Simulation summary

tetragonal YSc2InN (space group P4/mmm) by MACE-MPA-0 (machine-learned potential) => energy of formation -1.1 eV/atom